Calculated properties

When the (010) surface plane of TiZrSi₄ (Amm2, #38) (slab thickness = 3.6 Å) is calculated with PBE, the workfunction is 4.48 eV. When a slab cut parallel to the (001) plane of ZnMg₂ (ca. 14 Å thick, outermost magnesium exchanged for cadmium) is calculated with PBEsol, the workfunction is 3.98 eV. When a neutral Sb vacancy (next to 5 S and 1 Te) in a sheet of Sb4S3Te3 (20-atom cell) is calculated with RPBE (remark: doubtful), the workfunction is 6.10 eV. When the (100) surface plane of TaWSi₄ (Cmmm, #65) (slab thickness = 6.9 Å) is calculated with PBE, the workfunction is 4.25 eV. When a slab cut parallel to the (100) plane of PtIrSi₂ (thickness: approx. 7 Å, indexing: ordered cell, substitution: Ni for outermost Ir) is calculated with LDA, the workfunction is 4.96 eV. We ran PBEsol on the (10-10) surface of ZrTiN2 (R-3m) (3.6 Å film) and found that its workfunction is 3.01 eV. When the (100) surface plane of NiPtGeSi (Pmn2₁, #31) (slab thickness = 7.0 Å) is calculated with RPBE, the workfunction is 4.46 eV. When the (110) surface plane of FeCo₂Si (Fm-3m, #225) (slab thickness = 3.9 Å) is calculated with r²SCAN, the workfunction is 4.62 eV. When the (10-10) surface plane of TiHf₂C₃ (P-3m1, #164) (slab thickness = 11.1 Å) is calculated with LDA, the workfunction is 3.88 eV. When the (11-20) surface plane of NbTiN₂ (P-6m2, #187) (slab thickness = 8.7 Å) is calculated with PBEsol, the workfunction is 3.98 eV. When the (110) surface plane of CoVSi (F-43m, #216) (slab thickness = 3.8 Å) is calculated with PBE, the workfunction is 4.37 eV. When the (110) surface plane of Cu₂Ni (Immm, #71) (slab thickness = 10.2 Å) is calculated with r²SCAN, the workfunction is 4.98 eV.